Simulation summary

formula & symmetry & system & functional & result \\
\hline
BiSbAs2 & R3m & +1% uniaxial strain along [1-100], other dimensions held & optPBE-vdW & density of states within about 0.2 eV of the Fermi level 0.160 states/eV per atom; energy relative to the unstrained cell 0.662 meV/atom; uniaxial stress, positive in tension 0.732 GPa \\
LaFeAl4Ge2 & R-3m & - & DFT (LDA) & density of states within about 0.2 eV of the Fermi level 0.562 states/eV per atom \\